First-principles data

- Pt10CuNi in #44: GGA-PBEsol mean density of states in a window of roughly ±0.4 eV centred on E_F 1.541 states/eV per atom, near-E_F spin polarization -10.92 %, Hill-averaged shear modulus G_H 66.48 GPa, Hill Young's modulus E_H 184.0 GPa, maximum phonon frequency at Γ (simulation cell) 199.3 cm^-1, largest local spin magnetic moment μ_spin 0.700 Bohr magnetons
- MnZn2CoSe4 in #111: GGA-PBEsol (remark: doubtful) mean density of states in a window of roughly ±0.4 eV centred on E_F 0.477 states/eV per atom, near-E_F spin polarization 95.34 %, Hill-averaged shear modulus G_H 19.19 GPa, Hill Young's modulus E_H 47.69 GPa, maximum phonon frequency at Γ (simulation cell) 278.3 cm^-1, largest local spin magnetic moment μ_spin 3.341 Bohr magnetons
- Cr3Fe3Ir2N2 in Fmmm: GGA-PBEsol (remark: doubtful) mean density of states in a window of roughly ±0.4 eV centred on E_F 1.010 states/eV per atom, near-E_F spin polarization -23.29 %, Hill-averaged shear modulus G_H 165.7 GPa, Hill Young's modulus E_H 410.6 GPa, maximum phonon frequency at Γ (simulation cell) 723.7 cm^-1, largest local spin magnetic moment μ_spin 1.565 Bohr magnetons
- Ag2Al in #63: PBEsol+D3(BJ) mean density of states in a window of roughly ±0.4 eV centred on E_F 0.267 states/eV per atom
- Au4Mg3In5 in #215: rev-vdW-DF2 mean density of states in a window of roughly ±0.4 eV centred on E_F 0.372 states/eV per atom
- Ta3NbW2Mo2 in #107: r²SCAN mean density of states in a window of roughly ±0.4 eV centred on E_F 0.733 states/eV per atom, maximum phonon frequency at Γ (simulation cell) 247.6 cm^-1, enthalpy of mixing ΔH_mix from the P4/mmm end members Ta2WMo and Nb2WMo -0.452 meV/atom
- Ti3VNiZn in Imm2: GGA-PBEsol mean density of states in a window of roughly ±0.4 eV centred on E_F 0.998 states/eV per atom, Hill-averaged shear modulus G_H 48.38 GPa, Hill Young's modulus E_H 130.8 GPa, maximum phonon frequency at Γ (simulation cell) 310.1 cm^-1, VRH Poisson's ratio 0.352, polycrystalline longitudinal sound velocity 5.870 km/s
- MgCd2TeSe2 in C2/m: GGA-PBEsol mean density of states in a window of roughly ±0.4 eV centred on E_F 0.191 states/eV per atom, maximum phonon frequency at Γ (simulation cell) 234.3 cm^-1